Simulation summary

Q: What does PBEsol+DMFT give for CuGa4MnSe8 in R3m, rhombohedral?
A: The highest long-lived on-site d-electron moment in the paramagnetic (PM) phase is 3.992 μB and the max. d-shell μ_inst is 4.104 μB.

Task: estimate the PBEsol+DMFT result for C2Ga2NbZr3 in P-3m1, trigonal.
Answer: highest long-lived on-site d-electron moment in the paramagnetic (PM) phase 0.048 μB, max. d-shell μ_inst 1.696 μB and quasiparticle mass enhancement factor m*/m_b 1.030